DFT results

[r2SCAN+rVV10] Mn1 Pb1 Se1 Te1 (P4mm) (remark: not the ground state): magnetization M = 1.25 μB/atom
[MACE-MPA-0+D3(BJ) (machine-learned potential)] Au1 H4 N1 S4 W1 (I-4): mean atomic volume = 16.2 A^3/atom
[PET-MAD-S 1.6 (machine-learned potential)] Al1 Ga5 N4 Sb2 (P3m1): mean atomic volume = 16.4 A^3/atom
[PET-OMat-S (machine-learned potential)] NiRh2 (I4/mmm): shear modulus (VRH average) = 113.7 GPa, VRH Young's modulus = 291.5 GPa, C11 = 383.0 GPa, C12 = 127.6 GPa, C13 = 174.6 GPa, C33 = 287.8 GPa